Computed values

DFT (r2SCAN) gives BiInO₂Sc (space group I4mm) (+2.4% biaxial strain in the (001) plane, other dimensions held) a mean nearest-neighbour (NN) spacing of 2.369 angstrom, a d_min(Bi–first shell) of 3.389 angstrom and a longest Bi bond length in the first coordination shell of 3.839 angstrom.
hybrid DFT (HSE06) predicts that Cs2SnCl3I (space group I4mm) has a computed band gap of 2.1 eV.
DFT (PBEsol) predicts that MgS₃TeZn₃ (space group P3m1) has an incompressibility of 62 GPa.
MACE-MPA-0 (machine-learned potential) gives C₃CrNbV (space group C2) a highest Γ-point phonon frequency of the simulation cell of 685.5 cm-1.
DFT (PBEsol) gives CoSnCl5F (space group P1) (at 2 GPa) a cell volume per atom of 20 Å³/atom.
rev-vdW-DF2 gives Ag₂BaPb₂ (space group I4/mmm) a density of electronic states g(E) within roughly 0.2 eV on either side of the Fermi level of 0.384 states/eV per atom.
hybrid DFT (HSE06) gives Al₃In₄P₇ (space group R3m) a cell length a of 4.041 angstrom, a lattice parameter c of 69.44 angstrom, a volumetric mass density of 3.841 g/cm³ and a mean nearest-neighbour (NN) spacing of 2.438 angstrom.
hybrid DFT (HSE06) gives BaGa₃Sn (space group I4mm) a computed band gap of 0.0 eV.
DFT (r2SCAN) predicts that C₄HfMoSi₂ (space group P3m1) (+2% biaxial strain in the (0001) plane) has a wavenumber of the lowest-lying optical phonon at the Brillouin zone centre (negative if imaginary) of 52.40 cm-1.
Experimentally, SeZn (F-43m) has an electronic permittivity of 5.8 and a refractive index of 2.4 (at 2500 nm). DFT (r2SCAN) predicts that SeZn (space group R3m) has a wavenumber of the lowest-lying optical phonon at the Brillouin zone centre (negative if imaginary) of 44.36 cm-1, a direction-averaged optical dielectric constant of 6.351 and an orientationally averaged refractive index in the long-wavelength limit of 2.520.
rigid-ion Morse (force field) predicts that Zr3GeO8 (space group P-43m) (remark: without LO-TO splitting) has a highest phonon wavenumber at q = 0 (without LO–TO splitting) of 901 cm-1.
DFT (PBEsol) predicts that Be₂Ta₃ (space group P4/mbm) has an incompressibility of 196 GPa.
Experiment gives unstrained GaInO3 (β-Ga2O3 type, C2/m) a band gap of 3.3 eV (approximate). RS-DDH predicts that GaInO₃ (space group Cmc2₁) (-0.75% uniaxial strain along [100]) has a computed band gap of 4.1 eV.
DFT-LDA gives HfN₃NbTi (space group I4mm) a computed band gap of 0.0 eV.
DFT (r2SCAN) predicts that La₂S₂Se (space group Immm) has a cell volume per atom of 33 Å³/atom.
DFT (PBEsol) predicts that Cd₂S₅SeZn₄ (space group P1) (+1% uniaxial strain along [001]) has a total (electronic + ionic) dielectric constant of 10.
DFT (PBEsol) predicts that Au₂BaMgSn (space group I4̄m2) has a wavenumber of the lowest-lying optical phonon at the Brillouin zone centre (negative if imaginary) of 54.91 cm-1.
PBEsol+SOC predicts that AgC₈CuN₈Ni₂ (space group Amm2) (remark: doubtful: it includes the strain energy of another functional's geometry) has a mixing energy relative to NiCuC₄N₄ and NiAgC₄N₄ in the Cmcm structure of 21.32 meV per atom.
r2SCAN+rVV10 predicts that GeO₄Pb (space group P4̄2₁m) has a formation enthalpy of -1.4 eV per atom.
SCAN predicts that AlN₂Y (space group P3m1) (-1.5% biaxial strain in the (10-10) plane) has a cell volume per atom of 14 Å³/atom.
hybrid DFT (HSE06) predicts that CoNbO₃ (space group R3̄) (remark: not the ground state) has a largest local magnetic moment (spin contribution) of 2.435 Bohr magnetons.
hybrid DFT (HSE06) predicts that Sr2ZnSbBi (space group Pmmn) has a computed minimum direct energy gap of 0.284 eV.
hybrid DFT (HSE06) gives LaAlTa2O8 (space group P2/m) a mean distance between the lanthanum site and the 6 closest atoms of 2.368 angstrom.
DFT (r2SCAN) predicts that diamond-cubic Ge (space group Fd-3m) has a computed band gap of 0.4 eV.